Computed values

trigonal LaGd$_{3}$O$_{6}$ (P3m1) by RPBE+U => conduction-band effective mass 0.94 mₑ
wurtzite BN by GFN1-xTB (tight binding) (remark: doubtful) => conduction-band effective mass 1.34 mₑ